First-principles data

Compound, Space group, Method, Result
Au3 Ba2 Ca1 Sn4, "P-4m2, No. 115", r²SCAN, density of states at the Fermi energy including spin-orbit interaction 0.44 per eV per atom
Cu2 Fe1 Ni1, "P4mm, No. 99", r²SCAN, μ_0M_s 0.90 T; spin polarization ratio at the Fermi level -47 %
Heusler DyPd2In, -, r²SCAN, shear modulus G 35.0 GPa; elastic modulus (E) 95.5 GPa; Poisson's ratio 0.36; volumetric mass density 10.7 g/cm3; hydrostatic bulk modulus 116 GPa; elastic anisotropy index Aᵁ 0.20
NbV5Ir2, P-4m2, r²SCAN, bulk elastic modulus 250 GPa